formula, space group, case, theory, CBM effective mass [m_0]
HfZr3O8, "P-4m2, #115", "-2.4% biaxial strain in the (001) plane, other dimensions held", DFT-PBEsol, 0.86
Rb3NbO8, "I-42m, #121", -, DFT-PBE, 2.26